* amorphous InGaZnO4 quenched at 270 K/ps, O atom (bonded to 1 In and 2 Ga; 2.53 Å from the defect) at an O vacancy holding one H (charge +1; as H on metal; the missing O was bonded to 1 In, 1 Ga and 1 Zn; nearest metals Ga at 2.0 Å, In at 2.1 Å, Zn at 2.7 Å, In at 3.1 Å and Ga at 3.4 Å): r2SCAN meta-GGA (remark: not checked against measurements; a learned potential made the glass; without the cell's charged background, about 0.2 eV higher per unit of positive charge; with the core hole its sign may differ) initial-state O 1s core-level binding energy shift relative to the O average in the defect-free film -0.12 eV, initial-state O 1s core-level binding energy shift relative to the same atom in the defect-free structure 0.34 eV